{"formula": "Pd1 Rh1 Sb2 Sr1", "sg": "P4/nmm, No. 129", "xc": "DFT (r2SCAN)", "density [g/cm³]": 7.90}
{"formula": "Ag3 K2 P2 Rb1", "sg": "R-3m, No. 166", "xc": "r2SCAN+rVV10", "m* of holes parallel to the (001) plane [mₑ]": 0.56, "hole eff. mass (c direction) [mₑ]": 1.5}